{"formula": "gas-phase dissociative electron attachment e⁻ + Mo(MeCp)(CO)2 → Mo(MeCp)(CO)⁻ + CO", "xc": "B2GP-PLYP-D3(BJ)//ωB97X-D3(BJ)", "remark": "not checked against measurements; a ground state's spin is unsure; spin-contaminated; an electronic state is unsure", "thermochemical reaction threshold ΔE(0 K) [eV]": 1.57}
{"formula": "Mg1 O1", "case": "C incorporated on the O sublattice, lowest-energy configuration for each charge state", "xc": "DD-r2SCAN", "remark": "the supercell may bias an open shell's anisotropy; not checked against measurements", "lowest principal elastic dipole moment at charge -1 and E_F = E_v (positive sign: defect expands the lattice) [eV]": 6.7, "elastic dipole P_mid (intermediate eigenvalue, positive for outward expansion of the crystal), charge -1, E_F = VBM [eV]": 13.0, "largest principal value of the elastic dipole tensor in charge state -1 with the Fermi level at the VBM (positive for lattice expansion) [eV]": 13.0}
{"formula": "wurtzite Al0.75Sc0.25N with 2.08% B on the cation sublattice", "case": "fully relaxed Al35Sc12BN48 supercell, one special quasi-random structure", "xc": "r2SCAN+rVV10", "longitudinal bulk acoustic wave velocity along the c axis, open circuit [km s⁻¹]": 9.36}
{"formula": "electron-impact cracking of SiBrI3 gas to SiI3⁺ + Br + 2e⁻", "xc": "B2GP-PLYP-D3(BJ)//ωB97X-D3(BJ)", "remark": "not checked against measurements", "thermochemical reaction threshold ΔE(0 K) [eV]": 10.70}
{"formula": "amorphous Al2O3 bearing 7.2 OH groups per square nanometer", "case": "Cl atom (bonded to In; Cl-In 2.45 Å) of intact adsorbed InCl3, 0.90 nm⁻² coverage", "xc": "r2SCAN ΔSCF on r2SCAN+rVV10 geometries", "remark": "its lab check passed, but had no case like this; one small patch, and a learned potential made the glass; the surface is metastable, as it has a lower form; a bond of the surface opens", "Cl 2p3/2 core ionization energy (relative to the vacuum level of the surface with no adsorbate, calibrated using one experimental peak) [eV]": 203.30}
{"formula": "unsupported (100) nanosheet comprising 8 cationic layers of orthorhombic Pca21-HfO2", "case": "unpassivated film, lattice optimized in the film plane, pre-relaxation areas, c is the polar axis", "xc": "r2SCAN+rVV10", "remark": "not checked against measurements", "lower principal in-plane strain from the bulk's lattice (positive if tensile) [%]": -2.94, "higher principal in-plane strain from the bulk's lattice (positive if tensile) [%]": 3.02, "energy gained by relaxing the in-plane lattice [meV per cation]": 33.0}
{"formula": "cubic Y2O3", "sg": "Ia-3", "case": "F on O's site next to N on O's site, in its lowest form at each charge", "xc": "DD-r2SCAN", "remark": "the pair may not be bound; the supercell may bias an open shell's anisotropy; not checked against measurements", "lowest principal elastic dipole moment at charge +3 and E_F = E_v (positive sign: defect expands the lattice) [eV]": 1.6, "elastic dipole P_mid (intermediate eigenvalue, positive for outward expansion of the crystal), charge +3, E_F = VBM [eV]": 7.2, "largest principal value of the elastic dipole tensor in charge state +3 with the Fermi level at the VBM (positive for lattice expansion) [eV]": 12.6}
{"formula": "the gas-phase dissociation RuCpH(CO)⁻ → RuH(CO) + Cp⁻", "xc": "ωB97M-V//ωB97X-D3(BJ)", "remark": "not checked against measurements", "energy change on dissociation at 0 K [eV]": 3.37}
{"formula": "gas-phase dissociative ionization e⁻ + Si(OH)3(OMe) → Si(OH)2(OMe)⁺ + OH + 2 e⁻", "xc": "CCSD(T)//ωB97X-D3(BJ)", "remark": "not checked against measurements", "thermochemical reaction threshold ΔE(0 K) [eV]": 12.38}
{"formula": "amorphous InGaZnO4", "case": "Zn atom (bonded to 4 O; 3.01 Å from the defect) at an O vacancy holding two H (charge 0; as two H on metals; the missing O was bonded to 3 In and 1 Zn; nearest metals Zn at 1.9 Å, In at 2.2 Å, In at 2.2 Å, In at 2.3 Å and Zn at 3.0 Å)", "xc": "HSE06 on r2SCAN geometries", "remark": "such values missed their lab check; a learned potential made the glass", "⁶⁷Zn NMR quadrupolar coupling parameter C_Q [MHz]": -14.5}
{"formula": "Ta", "sg": "Im-3m", "case": "interstitial C diffusion", "xc": "PBEsol + harmonic transition-state theory on rescaled r2SCAN geometries and vibrations", "remark": "the same calculation in r2SCAN missed its lab check on diffusivities", "common logarithm of the diffusion constant in m² s⁻¹ at 100 °C": -27.5, "common logarithm of the diffusion constant in m² s⁻¹ at 400 °C": -18.2, "common logarithm of the diffusion constant in m² s⁻¹ at 800 °C": -13.8, "diffusion E_a (local Arrhenius slope, 400 °C) [eV]": 1.55, "log10 D_0 (D_0 in m²/s, T = 400 °C)": -6.5}
{"formula": "Cu", "sg": "Fm-3m", "case": "Zn on Cu's site at the intrinsic stacking fault on (111)", "xc": "r²SCAN", "remark": "not checked against measurements", "segregation energy at the site closest to the fault plane (negative = bound) [eV]": -0.031}